r2SCAN+D3(BJ) predicts that a neutral Zr vacancy in ZrCuBr6 in No. 5 (simulation box of 32 atoms) has an average outward relaxation of the first-neighbor shell around the defect of -0.277 Å and a maximum atomic displacement in the host lattice of 0.926 Å.
DFT (PBEsol) predicts that wolframite-type MoMgO4 has an electron effective mass of 1.80 m0.
r2SCAN+rVV10 predicts that the (100) MnSr2TeO6 surface in No. 87 (5.6 Å thick layer) (remark: not the ground state) has an E_vac − E_CBM of 4.05 eV.
GW (G₀W₀@r2SCAN) predicts that Se incorporated on the Te sublattice (next to 4 Y) in Y2SrTe4 in No. 63 (on 1 of 16 sublattice sites) has a theoretical largest spacing between adjacent energy levels near the Fermi level of 1.311 eV and a theoretical energy of the lowest unoccupied state relative to the highest occupied state of 1.311 eV.
rev-vdW-DF2 predicts that AuPdSrSi2 in No. 119 has a density of states N(E) averaged over approximately E_F ± 0.4 eV of 0.440 states/eV per atom.
r2SCAN+rVV10 gives I incorporated on the Se sublattice (site 4 of 5) in ZrHf4S5Se5 in No. 156 (on 1 of 15 sublattice sites) (remark: doubtful) a net magnetic moment of the simulation cell (spin only) of 0.487 μ_B and a max. atomic spin moment m_s of 0.073 μ_B.
rVV10 predicts that Ca2SCl2 in No. 164 has an electron effective mass of 0.66 m0.
vdW-DF2 gives GdPtSi in I41md a net magnetization of 2.35 μB per atom.
hybrid DFT (HSE06) gives the (110) FeB-type TiSi surface in No. 62 (4.7 Å thick layer) a theoretical band gap of 0.00 eV. Experiment gives bulk TiSi (Pnma) a band gap of 0 eV (metallic, no gap).
DFT (r2SCAN) predicts that a neutral P vacancy (site 4 of 8) in Al3Ga2In3P8 in No. 6 (32-atom simulation cell, with respect to the elemental phases) (remark: doubtful) has an E_f of 2.84 eV.
hybrid DFT (HSE06) gives a neutral Si-on-Ti antisite defect in Ti2HfSiO8 in No. 10 (simulation box of 48 atoms) a theoretical largest spacing between adjacent energy levels near the Fermi level of 3.349 eV and a theoretical energy of the lowest unoccupied state relative to the highest occupied state of 3.349 eV.
hybrid DFT (HSE06) gives a (010)-oriented slab of CuPdCa3 (around 8 Å in thickness, indices relative to the ordered structure's axes, outermost Ca exchanged for Ba) (remark: doubtful: this k-mesh is coarse for a metal) a vacuum work function of 2.51 eV.
r2SCAN+rVV10 predicts that Al5NiCoRu3 in No. 99 has a density of states N(E) averaged over approximately E_F ± 0.4 eV of 0.527 states/eV per atom.
BEEF-vdW predicts that a neutral Ag vacancy (next to 6 Ag and 6 Pd) in Ag5Pd2 in No. 2 (simulation box of 28 atoms) has a density of states N(E) averaged over approximately E_F ± 0.4 eV of 0.290 states/eV per atom.
DFT (PBEsol) predicts that a neutral Hf vacancy in K2PbHfSe4 in P2/m (32-atom cell) has a theoretical largest spacing between adjacent energy levels near the Fermi level of 1.368 eV and a theoretical energy of the lowest unoccupied state relative to the highest occupied state of 0.027 eV.
hybrid DFT (HSE06) gives Al5InP4Sb2 in No. 1 a theoretical largest spacing between adjacent energy levels near the Fermi level of 1.220 eV and a theoretical energy of the lowest unoccupied state relative to the highest occupied state of 1.220 eV.
r2SCAN+rVV10 predicts that the (010) InMgBr3 surface in No. 62 (5.9 Å thick layer) (remark: doubtful: it includes the strain energy of another functional's geometry) has an E_surf of 0.29 J/m^2.
hybrid DFT (HSE06) gives the (100) Zn9Mg2Ca surface in No. 12 (4.2 Å thick layer) a theoretical band gap of 0.00 eV.
DFT (PBEsol) predicts that PtLa2Se in No. 166 has a bulk modulus B of 71 GPa.
PET-OMat-S (machine-learned potential) gives Bi2AuRb2Cs3 in No. 166 a Hill-averaged shear modulus G_H of 3.72 GPa, an E_Hill of 10.05 GPa, an elastic stiffness coefficient c11 of 20.17 GPa, an elastic stiffness coefficient c12 of 10.03 GPa, an elastic stiffness coefficient c13 of 3.83 GPa and an elastic stiffness coefficient c33 of 25.51 GPa.
DFT (r2SCAN) predicts that Ir4P3N5 in No. 1 has an E_f of -0.09 eV per atom.
SevenNet-l3i5 (machine-learned potential) predicts that Br incorporated on the O sublattice (next to 1 Ir) in IrBa2O4 in No. 139 (on 1 of 20 sublattice sites) has a substitutional energy of 1.88 eV.
hybrid DFT (HSE06) gives Sc incorporated on the Zr sublattice (14-fold site) in Zr3Sb4 in No. 139 (on 1 of 15 sublattice sites) a substitutional energy of -0.13 eV.
HISS gives the (010) Zn3MgS4 surface in No. 8 (9.6 Å thick layer) an ionization potential of 7.27 eV.